First-principles data

Crystal  Symmetry  Theory  Result
Pb2HfSnO6  Fm-3m  MS1  effective mass of electrons 0.29 mₑ
GdNiSb2  P4/nmm  PET-OMat-S (machine-learned potential)  V/N 23 Å3/atom